First-principles data

When a surface O atom (bonded to H and Si, and to Ga of the adsorbate; donating an H bond to O; 0.1 Å below the adsorbate-free surface's top heavy atom) beside the adsorbed product of the step O-Ga(NMe2)2* + H → O-Ga(NMe2)(NMeCH2)* + H2 (earlier: Ga(NMe2)3 monomer binds at O-H and loses NMe2 as HNMe2) on α-cristobalite SiO2(101) with 4.9 single silanols per nm² (coverage 0.61 per nm²) is calculated with r²SCAN ΔSCF on r²SCAN+rVV10 geometries (remark: its lab check passed, but had no case like this; the product may have lower forms), the O 1s binding energy (referenced to the vacuum level of the adsorbate-free surface, calibrated to one measured line) is 539.62 eV, the O 1s relative binding energy (substrate line set to zero) is 1.65 eV, the initial-state contribution to the O 1s core-level shift relative to the substrate peak is 1.67 eV and the final-state component of the O 1s CLS (referenced to the substrate line) is -0.02 eV.
When an O atom (in C2H3O2; bonded to C; accepting an H bond from O) of reacted acetic acid (split into C2H3O2 (on Al) and H (on O)) on bare amorphous Al2O3 substrate (adsorption density 0.90 nm⁻²) is calculated with r²SCAN ΔSCF on r²SCAN+rVV10 geometries (remark: one small patch, and a learned potential made the glass; other products may be lower), the O 1s binding energy (referenced to the vacuum level of the adsorbate-free surface, calibrated to one measured line) is 537.59 eV, the O 1s relative binding energy (substrate line set to zero) is 0.72 eV, the initial-state contribution to the O 1s core-level shift relative to the substrate peak is 0.13 eV and the final-state component of the O 1s CLS (referenced to the substrate line) is 0.59 eV.
When a surface O atom (bonded to 2 Hf, and to Zn of the adsorbate; 0.7 Å below the adsorbate-free surface's top heavy atom) beside the adsorbed product of the step O-ZnEt* + H2O → O-Zn(OH)* + C2H6 (earlier: ZnEt2 binds at O-H and loses Et as C2H6) on OH-terminated m-HfO2(-111) (terminal OH: 2.3 nm⁻², bridging OH: 2.3 nm⁻²) (adsorption density 0.76 nm⁻²) is calculated with r²SCAN ΔSCF on r²SCAN+rVV10 geometries (remark: its lab check passed, but had no case like this; the product may have lower forms), the O 1s binding energy (referenced to the vacuum level of the adsorbate-free surface, calibrated to one measured line) is 534.71 eV, the O 1s relative binding energy (substrate line set to zero) is -0.50 eV, the initial-state contribution to the O 1s core-level shift relative to the substrate peak is -0.68 eV and the final-state component of the O 1s CLS (referenced to the substrate line) is 0.18 eV.
We ran PBEsol ΔSCF on r²SCAN+rVV10 geometries on a surface O atom (bonded to 2 Pt, and to Ru of the adsorbate; 0.3 Å above the adsorbate-free surface's top heavy atom) beside the adsorbed product of the step Ru(dmbd)(CO)3 → Ru(dmbd)(CO)2* + CO* (dmbd = 2,3-dimethylbutadiene) on Pt(111) surface with a 1/4 ML (2×2) oxygen overlayer in fcc hollow sites (adsorption density 0.94 nm⁻²) (remark: its lab check passed, but had no case like this; the program warned about the relaxation's electronic state; the product may have lower forms) and found that its O 1s binding energy (referenced to the Fermi level, calibrated to one measured line) is 529.94 eV.
We ran PBEsol ΔSCF on r²SCAN+rVV10 geometries on a surface O atom (bonded to 5 Mg, and to B of the adsorbate; 0.3 Å above the adsorbate-free surface's top heavy atom) beside reacted B2H6 (rearranged) on pristine MgO (100) facet (adsorption density 0.71 nm⁻²) (remark: its lab check passed, but had no case like this; other products may be lower) and found that its O 1s binding energy (referenced to the vacuum level of the adsorbate-free surface, calibrated to one measured line) is 535.75 eV and its O 1s relative binding energy (substrate line set to zero) is 1.71 eV.
We ran LAK ΔSCF on r²SCAN geometries on an O atom (bonded to 1 Si at 1.69 Å, 1 Al at 1.84 Å and 1 Ta at 2.23 Å; bonded to the added Si; 2.1 Å into the amorphous Al2O3 from the electrode's outer plane) at Si on Al's site (2.9 Å into the amorphous Al2O3 from the electrode's outer plane) in a stack of amorphous Al2O3 between TaN(001) electrodes with 4.8 more O per nm² (remark: atoms' shifts narrowly missed their lab check; one small model of the interface; the stack has a lower, rebuilt form; the oxide's binding energies are probably too high) and found that its O 1s BE (vs. EF, calibrated to one measured line) is 532.71 eV.
We ran r²SCAN ΔSCF on r²SCAN+rVV10 geometries on an O atom (in ClMoO2; bonded to Mo, and to Ni of the surface; one of 2 alike) of the adsorbed product of the step MoO2Cl2 → MoO2Cl* + Cl* on adsorbate-free Ni (111) facet (adsorption density 1.20 nm⁻²) (remark: its lab check passed, but had no case like this; the product may have lower forms) and found that its O 1s binding energy (referenced to the Fermi level, calibrated to one measured line) is 530.02 eV.
We ran PBEsol ΔSCF on r²SCAN+rVV10 geometries on a surface O atom (bonded to Si, and to Si of the adsorbate; level with the adsorbate-free surface's top heavy atom) beside the adsorbed product of the step O-H* + SiH3(NiPr2) → O-SiH3* + HNiPr2 on (0001)-oriented 4H-SiC with a single OH attached to every outermost silicon atom (adsorption density 1.02 nm⁻²) (remark: its lab check passed, but had no case like this; an idealized termination; the product may have lower forms) and found that its O 1s binding energy (referenced to the vacuum level of the adsorbate-free surface, calibrated to one measured line) is 536.46 eV.
We ran PBEsol ΔSCF on r²SCAN+rVV10 geometries on an O atom (in Cl2MoO2; bonded to Mo) of reacted MoO2Cl2 (inserted into a surface Ge-Ge bond) on hydrogen-passivated Ge(100)-2×1 surface with a single H on every dimer atom (adsorption density 0.78 nm⁻²) (remark: its lab check passed, but had no case like this; other products may be lower; less sure, as electrons probably drifted into a level that the hole pulls down) and found that its O 1s binding energy (referenced to the vacuum level of the adsorbate-free surface, calibrated to one measured line) is 535.60 eV.
When an O atom (in CO; bonded to C) of reacted Mo(CO)6 (split into C5MoO5 (on Pd) and CO (on Pd)) on bare Pd(111) (coverage 0.95 per nm²) is calculated with RPBE ΔSCF on r²SCAN+rVV10 geometries (remark: its lab check passed, but had no case like this; other products may be lower), the O 1s binding energy (referenced to the Fermi level, calibrated to one measured line) is 530.76 eV.
We ran r²SCAN ΔSCF on r²SCAN+rVV10 geometries on a surface O atom (bonded to Cu, and to C and Al of the adsorbate; 1.1 Å above the adsorbate-free surface's top heavy atom) beside reacted AlMe2Cl (split into CH3AlCl (on Cu and O) and CH3O (with O from the slab, with no bond to the surface)) on bare Cu2O(111) (coverage 0.81 per nm²) (remark: its lab check passed, but had no case like this; another termination may be more stable; the surface is metastable, as it has a lower form; other products may be lower) and found that its O 1s binding energy (referenced to the vacuum level of the adsorbate-free surface, calibrated to one measured line) is 537.52 eV, its O 1s relative binding energy (substrate line set to zero) is 1.78 eV, its initial-state contribution to the O 1s core-level shift relative to the substrate peak is 0.28 eV and its final-state component of the O 1s CLS (referenced to the substrate line) is 1.50 eV.
We ran HSE06 ΔSCF on r²SCAN+rVV10 geometries on a surface O atom (bonded to 2 La, and to Ta of the adsorbate; 0.1 Å below the adsorbate-free surface's top heavy atom) beside the adsorbed product of the step O-H* + Ta(NtBu)(NEt2)3 → O-Ta(NtBu)(NEt2)2* + HNEt2 on hexagonal La2O3(0001) hydroxylated to 10.0 OH groups/nm² (adsorption density 0.83 nm⁻²) (remark: its lab check passed, but had no case like this; one of several forms of this termination; the surface is metastable, as it has a lower form; the product may have lower forms; a little less sure, as it converged slowly) and found that its O 1s binding energy (referenced to the vacuum level of the adsorbate-free surface, calibrated to one measured line) is 532.72 eV.